the gas-phase ion-pair formation e⁻ + WO(NMe2) → WO⁺ + NMe2⁻ + e⁻ | B2GP-PLYP-D3(BJ)//ωB97X-D3(BJ) (remark: not checked against measurements) | thermochemical threshold energy at 0 K: 11.01 eV
W (Im-3m), substitutional Ni on the W site at the 1/2⟨111⟩ screw dislocation, b = 1/2⟨111⟩, line direction ⟨111⟩, defect spacing of 8.2 Å along the line | GGA-PBEsol (remark: the same calculation in r2SCAN missed its lab check) | binding energy to the dislocation (positive if they attract): 1.09 eV
amorphous In-Ga-Zn oxide (In:Ga:Zn = 4:2:3), Zn atom (bonded to 4 O; 3.58 Å from the defect) at an O vacancy (charge 0; the missing O was bonded to 2 In and 2 Zn; nearest metals In at 2.1 Å, Zn at 2.1 Å, Zn at 2.6 Å, In at 3.2 Å and In at 3.5 Å) | r²SCAN (remark: not checked against measurements; a learned potential made the glass; it may ionize in a larger cell; includes a lasting rearrangement of the glass; with the core hole its sign may differ) | initial-state Zn 1s binding-energy shift (relative to its element's mean in the defect-free film): 0.34 eV | initial-state Zn 1s binding-energy shift (relative to the same atom without the defect): 0.51 eV
wurtzite AlN with 25% Sb on the cation sublattice, zero stress, single Al36Sb12N48 SQS, monodomain state | HSE06 (remark: the same calculation in r2SCAN+rVV10 missed its lab check) | piezoelectric constant d33: 0.5 pm/V | piezoelectric constant d31: 0.5 pm/V | piezoelectric constant d15: -2.2 pm/V | piezoelectric constant d33,f of a clamped film (along c): 0.88 pm/V
pair of neutral Cr and Zn atoms in vacuum, lowest-energy spin-unrestricted solution found | scalar-relativistic r²SCAN | expectation value of S² (1.2 Å apart): 2.57 | expectation value of S² (1.3 Å apart): 6.28 | expectation value of S² (1.4 Å apart): 12.01 | expectation value of S² (1.5 Å apart): 12.01 | expectation value of S² (1.6 Å apart): 12.01 | expectation value of S² (1.8 Å apart): 12.01
initially bare α-MoO3(010) with 5.4 × 10¹⁴ O atoms/cm² each replaced by 2 F, reaction O(surface) + 2 HF(g) → 2 F(surface) + H2O(g), in-plane supercell area: 1.29 nm2 | rev-vdW-DF2//r²SCAN+rVV10 (remark: not checked against measurements; a rebuilt layer, which a real surface needn't reach; the slab may be too thin) | mean reaction energy (from zero up to this coverage): -0.35 eV | mean reaction energy (from 3.1 per nm² up to this coverage): -0.42 eV
gaseous Ti(MeCp)Br3, name: tribromo(methylcyclopentadienyl)titanium | ωB97X-D3(BJ) | Hirshfeld charge on the Ti atom: 0.28 e | Hirshfeld charge on the methylcyclopentadienyl ligand: 0.19 e | Hirshfeld charge on each Br atom: -0.16 e
indium gallium zinc oxide (InGaZnO4) (P2/m), defect pair of N substituting for O and W substituting for In, cation-ordered structure, lowest-energy configuration for each charge state | HSE06 (remark: the supercell may bias an open shell's anisotropy; not checked against measurements) | slope of the formation energy with tensile biaxial strain in the (001) plane (charge +1, Fermi level at the valence band top): 144 meV/% | slope of the formation energy with tensile strain under uniaxial stress along [100] (charge +1, Fermi level at the valence band top): 49 meV/%
vapor-phase conversion of Rh(CH2CHCH2)(CO)2 and AlH3 into RhH(CO)2 and AlH2(CH2CHCH2) by exchange of ligands | transition-state theory with Eckart tunneling on r²SCAN-D4//ωB97X-D3(BJ) (remark: not checked against measurements; in ωB97M-V at 300 °C it's limited by the products' separation, so only an upper bound; overstated, as the saddle lies below the reactants) | log10 of the rate constant in cm³ molecule⁻¹ s⁻¹ (100 °C, high-pressure limit): -19.9 | log10 of the rate constant in cm³ molecule⁻¹ s⁻¹ (200 °C, high-pressure limit): -17.1 | log10 of the rate constant in cm³ molecule⁻¹ s⁻¹ (300 °C, high-pressure limit): -15.2 | log10 of the rate constant in cm³ molecule⁻¹ s⁻¹ (400 °C, high-pressure limit): -13.9
pristine TiN(100), reaction RuCp2 → C10H9Ru* + H* (by C-H scission, on the surface's metal atoms; RuCp2 = bis(cyclopentadienyl)ruthenium) at a full inhibitor layer of butylphosphonic acid (bound by BuPO3H2 → PC4H10O3* + ½ H2; 5.6 per nm²), surface cell area 1.78 nm², p = 10 Pa | transition-state theory on rev-vdW-DF2//r²SCAN+rVV10 (remark: not checked against measurements; a surface atom is drawn up, over an unknown barrier; from a constrained structure, not a true saddle; its electronic state is in doubt; with estimated vibrations) | log10 of the rate constant of the reaction from the adsorbed state in s⁻¹ (250 °C): -92.6
monoclinic HfO2 (P21/c), interstitial Ni atom, charge +3, spin 1/2, about C1 symmetry, nucleus: O with 1 Ni at 1.83 Å and 3 Hf at 2.19 to 2.28 Å, 1.83 Å from the atom with the most spin | r²SCAN on HSE06 geometries (remark: in a test radical the isotropic part was over 25% off the all-electron value) | isotropic ¹⁷O hyperfine coupling a: -2.37 MHz | axial ¹⁷O hyperfine coupling b (A∥ = a + 2b): 2.27 MHz
H2Se adsorbate on a hydroxylated monoclinic ZrO2(-111) surface with a bridging OH coverage of 4.5 per nm², not dissociated, surface concentration 0.75E14 cm-2 | r²SCAN+rVV10 (remark: not checked against measurements; at best metastable, as a reacted form is lower in r2SCAN+rVV10) | adsorption energy (negative if bound): -0.68 eV
wurtzite AlN (P63mc), defect pair of an interstitial H atom and an interstitial H atom, charge -1, spin 1/2, about C3v symmetry, nucleus: N with 4 Al at 1.88 to 1.90 Å, 2.36 Å from the atom with the most spin, mean of 3 alike | HSE06 (remark: this charge is never the stable one) | isotropic ¹⁴N hyperfine coupling a: 6.46 MHz | axial ¹⁴N hyperfine coupling b (A∥ = a + 2b): 2.56 MHz | quadrupole coupling eQVzz/h of ¹⁴N: 0.10 MHz | field-gradient asymmetry η: 0.48 | net spin on the atom (in its Voronoi cell): 0.045 electrons | net s spin on the atom (in its PAW sphere): 0.003 electrons
gas-phase reaction ZrCl3Br → ZrCl3 + Br | r²SCAN-D4//PBE0-D3(BJ) (remark: not checked against measurements) | bond dissociation enthalpy at 298 K: 414.9 kJ/mol
the aqueous cleavage of the Si-H bond of SiH(SiH3)2-H (a cluster model of silicon) by acid hydrolysis with H3O⁺, 3 further explicit waters, etchant at 1 mol/L, direct path with no adduct | ωB97M-V/SMD//B3LYP-D4 (remark: this method missed its lab check; probably too high, as the hydronium must stay beside the bond) | gas-phase electronic part of the Gibbs energy barrier at 25 °C: 66.9 kJ/mol | continuum solvation part of the Gibbs energy barrier at 25 °C: 13.6 kJ/mol | zero-point part of the Gibbs energy barrier at 25 °C: 3.6 kJ/mol | thermal enthalpy part of the Gibbs energy barrier at 25 °C: -3.0 kJ/mol | entropic (-TΔS) part of the Gibbs energy barrier at 25 °C: 57.8 kJ/mol
reaction Si(OH)2(CH3)(OSiH3) + H2O2 → Si(OH)2(CH3)(OOH) + SiH3(OH) in aqueous solution, in pure water, 1 M undissociated molecules, continuum solvation only | DLPNO-CCSD(T)/CBS//B3LYP-D4 plus ωB97M-V/SMD solvation (remark: checked against only a few measurements) | Gibbs energy of reaction at 25 °C: 27.0 kJ/mol
hydroxylated bixbyite Y2O3(111) (3.1 bridging OH per nm²) with adsorbed MoO2Cl2, not dissociated, surface concentration 0.52E14 cm-2 | r²SCAN+rVV10 (remark: not checked against measurements; at best metastable, as a reacted form is lower in r2SCAN+rVV10) | adsorption energy (negative if bound): -3.03 eV
amorphous In-Ga-Zn oxide (In:Ga:Zn = 3:1:2), 36 In atoms, defect-free, quenched sample 1 | r²SCAN (remark: such values missed their lab check, which had only other elements; a learned potential made the glass) | mean size of the quadrupole coupling C_Q of ¹¹⁵In (over all): 215 MHz | mean size of the quadrupole coupling C_Q of ¹¹⁵In (over the 19 bonded to 5 O): 224 MHz | mean size of the quadrupole coupling C_Q of ¹¹⁵In (over the 15 bonded to 6 O): 195 MHz
one excess H2O in molecular or dissociated (2 OH) form in a-InGaZnO (In/Ga/Zn = 1/3/6), at a site beside a void where it rests at charge 0 as two hydroxyls, with O bonded to Zn at 2.01 Å, Zn at 2.22 Å, In at 2.28 Å, and O bonded to Ga at 2.06 Å, In at 2.17 Å, In at 2.20 Å, Fermi level at the conduction band minimum, against water vapour | DD-PBE0 (remark: a learned potential made the glass; not checked against measurements, and a related check on crystals missed; without dispersion; one site in one model) | formation energy (charge 0): -0.77 eV
N on O's site in amorphous In-Ga-Zn oxide (In:Ga:Zn = 1:1:2), at an O site originally bonded to In at 2.04 Å, Zn at 2.07 Å, Zn at 2.10 Å, In at 2.17 Å | HISS (remark: a learned potential made the glass; not checked against measurements, and a related check on crystals missed; one site in one model) | reaction energy of filling the O vacancy (negative if favourable) (from ½N2, charge 0 when empty and -1 when filled, Fermi level at the conduction band minimum): 0.09 eV | reaction energy of filling the O vacancy (negative if favourable) (from ½N2, charge +2 when empty and -1 when filled, Fermi level at the conduction band minimum): -1.97 eV
*OH → *H + *O on Rh(111), O precoverage 11.9 atoms/nm², periodic surface cell of 1.01 square nanometres | rev-vdW-DF2 (remark: not checked against measurements) | reaction energy (each species adsorbed separately): 0.61 eV
aqueous oxidation of the Si-Si bond of Si(SiH3)(NH2)(OH)-SiH3 (a cluster model of silicon with nitrogen) by peracetic acid, extra explicit H2O: 3, etchant: 1 mol/L, reaction type: multistep oxidation | r²SCAN-D4/SMD//B3LYP-D4 (remark: this method missed its lab check; the change with temperature is unreliable) | log10 of the Eyring rate per bond in s⁻¹ (80 °C, 1 mol/L of etchant): 6.3
Ge(100)-(2×1), with one H on each dimer atom, etch step (*Ge)2(*GeH)GeH + NH3(g) → (*Ge)(*GeH)GeH(NH2) + *GeH (NH3 breaking the Ge-Ge back bond), 1.28 nm² cell | transition-state theory on rev-vdW-DF2//r²SCAN+rVV10 (remark: r2SCAN+rVV10 missed its lab check on barriers) | log10 of the rate of crossing the barrier in s⁻¹ (from the gas at 1 Torr, per free site, 25 °C): -19.8 | log10 of the rate of crossing the barrier in s⁻¹ (from the gas at 1 Torr, per free site, 250 °C): -10.3 | log10 of the rate of crossing the barrier in s⁻¹ (from the gas at 1 Torr, per free site, 600 °C): -5.0 | log10 of the rate constant of crossing the barrier in s⁻¹ (from the adsorbed state, 25 °C): -14.5 | log10 of the rate constant of crossing the barrier in s⁻¹ (from the adsorbed state, 250 °C): -3.7
a 6-atom Ir cluster on monolayer WSe2, lowest flat-lying form | r²SCAN+rVV10 (remark: the program warned about an electronic state) | shortest Ir-Ir distance within the cluster: 2.29 Å | shortest distance to a surface Se atom: 2.36 Å | net Bader charge on the cluster: -0.10 e | net Hirshfeld spin moment on the cluster: 3.7 μB | adhesion energy against the free cluster frozen in this shape (positive if bound): 3.41 eV